DFT results

compound & symmetry & functional & formation energy [eV per atom] \\
\hline
cubic Co$_{2}$AgS$_{4}$ & Fd-3m & PBEsol & -0.43 \\